crystal, method, contrast for dense lines and spaces on the mask [%], mask-induced best-focus difference between two pitches [nm]
CrB-type yttrium monosilicide, "Meep, on r²SCAN", 92.5, 8.5